Calculations on monoclinic Na2ZnGeS4 (Pc) with r2SCAN yield a formation energy of -0.98 eV/atom.